Q: What does r²SCAN give for the BiAlGaInSb2 (01-13) surface (P3m1)?
A: The specific surface energy is 0.52 J/m^2.